orthorhombic perovskite InYO3, (001) surface, terminated by 2 O over O, from the bulk band edges / r2SCAN / electron affinity 2.70 eV
Co3AsO8 (C2/m, no. 12), (11-1) surface, terminated by CoAsO4 over 2 O, from the bulk band edges / r2SCAN+U / electron affinity 5.66 eV
scottyite (Cu2BaSi2O7), (011) surface, terminated by O over O and Si, from the bulk band edges / r2SCAN / electron affinity 4.55 eV
GaAgTeSe (Cc, no. 9), (11-1) surface, terminated by Te over Ga, from the bulk band edges / HSE06 / electron affinity 4.26 eV
SnBa2Te2Se2 (P2_1/m, no. 11), (001) surface, terminated by Ba over Te, from the bulk band edges / r2SCAN+rVV10 / electron affinity 2.65 eV
Li4GeO4 (Cmcm, no. 63), (221) surface, terminated by a half layer of Li over Li, 2 O (out of LiO2), Li (out of LiO2), O, Li, GeO, a half layer of Li and GeO, from the bulk band edges / HSE06 / electron affinity -0.40 eV
Fe2TlS3 (P2_1/m, no. 11), (10-1) surface, terminated by Tl over S, from the bulk band edges / HSE06 / electron affinity 3.79 eV
Sn2CaBaO6 (Pmn2_1, no. 31), (100) surface, terminated by BaCaO2 over O, from the bulk band edges / r2SCAN / electron affinity 1.94 eV
LuBa2SbO6 (Fm-3m, no. 225), (100) surface, terminated by LuSbO4 over O, from the bulk band edges / HSE06 / electron affinity 1.07 eV
Bi2Mg2Ba (P-3m1, no. 164), (10-11) surface, terminated by Mg over Bi, from the bulk band edges / HSE06 / electron affinity 2.68 eV
CsBrF6 (R-3, no. 148), (14-50) surface, terminated by 2 F (out of CsBrF6) over CsBrF4 (out of CsBrF6) and CsBrF6, from the bulk band edges / HSE06 / electron affinity 3.66 eV
MoY3O7 (C222_1, no. 20), (110) surface, terminated by a half layer of O over 3 O, Y2Mo2, 3 O, 2 O and 2 O, from the bulk band edges / HSE06 / electron affinity 4.16 eV